Simulation summary

CrBrI2 [Amm2]
functional: r²SCAN
remark: not the ground state
largest spin moment on one atom: 3.143 μB